compound & case & theory & remark & result \\
\hline
clean wurtzite ZnO(101̄0) surface & etch step *ZnBr + *O + HBr(g) → *ZnBr-Br + *O-H, where Br is shared with Zn (HBr splitting its H-Br bond; once the site has reacted with 1 HBr), 1.34 nm² cell & r2SCAN+rVV10 & charges from the smooth valence density & total Bader charge Q of the gas-derived atoms in the adsorbed-product structure 0.07 e \\
clean bixbyite In₂O₃(111) surface & etch step SOCl2(g) → Cl (on 2 In) + SOCl (on 1 In and 1 O), with the surface's In-O parted (SOCl2 breaking its S-Cl bond), 1.78 nm² cell & r2SCAN+rVV10 & charges from the smooth valence density & net Bader charge on the atoms originating from the gas at the transition state -0.22 e; total Bader charge Q of the gas-derived atoms in the adsorbed-product structure -0.09 e \\
clean AlN(112̄0) surface & reaction Si2H6(g) → SiH3* + SiH3* (dissociative adsorption; SiH3 goes to the N atom and SiH3 to the Al atom) at two bonded surface atoms (bare Al and bare N), 1.07 nm² cell & r2SCAN+rVV10 & charges from the smooth valence density & net Bader charge on the gas-derived atoms at the transition state -0.06 e; Bader net charge of the atoms supplied by the gas, with the products adsorbed -0.05 e \\
clean anatase TiO₂(101) & reaction SiH(NMe2)3 → SiH(NMe2)2* + NMe2* (dissociative adsorption), 1.16 nm² cell & r2SCAN+rVV10 & charges from the smooth valence density & net Bader charge on the gas-derived atoms at the transition state 0.34 e; Bader net charge of the atoms supplied by the gas, with the products adsorbed 0.54 e \\
bare a-InGaZnO₄ & etch step *InCl + HCl(g) → *InCl-Cl + H (on 1 O) (HCl splitting its H-Cl bond; once the site has reacted with 1 HCl), at a site with one In that starts bonded to O at 1.96, O at 2.01, O at 2.13 and O at 2.22 Å, 1.16 nm² cell & r2SCAN+rVV10 & one patch of a glass that a learned potential made; the reference surface relaxed to a lower form; the saddle may be that of another motion; the site starts with other ligands than the equation's; charges from the smooth valence density & net Bader charge on the atoms originating from the gas at the transition state 0.05 e \\
bare (110)-oriented In₀.₅Ga₀.₅As substrate & etch step *InF + HF(g) → *InF-F + H (on 1 As) (HF splitting its H-F bond; once the site has reacted with 1 HF), 1.46 nm² cell & r2SCAN+rVV10 & the alloy is an ordered stand-in; the saddle covers only a later part of the step; charges from the smooth valence density & net Bader charge on the atoms originating from the gas at the transition state -0.48 e \\
bare rutile GeO2(110) & etch step SF4(g) → F (on 1 Ge) + SF3 (on 1 O) (SF4 breaking its S-F bond), 1.07 nm² cell & r2SCAN+rVV10 & sensitive to the slab's thickness; charges from the smooth valence density & total Bader charge Q of the gas-derived atoms in the adsorbed-product structure -0.09 e \\
clean InP(001)-2×4 reconstruction with mixed dimers & reaction NH3(g) → NH2* + H* (dissociative adsorption; NH2 goes to the In atom and H to the P atom) at the two atoms of one dimer (bare In and bare P), 2.77 nm² cell & r2SCAN+rVV10 & charges from the smooth valence density & net Bader charge on the gas-derived atoms at the transition state -0.36 e; Bader net charge of the atoms supplied by the gas, with the products adsorbed -0.95 e \\
β-Si₃N₄(0001) slab capped with 6.0 OH/nm² and 6.0 NH/nm² & etch step (*N)2(*NH)SiF + HF(g) → (*N)(*NH)SiF2 + *NH (HF breaking the Si-N back bond (to *N), with a neighbouring group of the surface as the proton's relay), 1.50 nm² cell & r2SCAN+rVV10 & the surface is metastable, as it has a lower form; charges from the smooth valence density & total Bader charge Q of the gas-derived atoms in the adsorbed-product structure -0.22 e \\
α-cristobalite SiO₂(101) with 4.9 NH₂ per nm² & etch step (*O)2SiF2 + HCl(g) → (*O)SiClF2 + *OH (HCl breaking the Si-O back bond; once the site has reacted with 1 HF), 1.63 nm² cell & r2SCAN+rVV10 & the surface is metastable, as it has a lower form; charges from the smooth valence density & total Bader charge Q of the gas-derived atoms in the adsorbed-product structure -0.07 e \\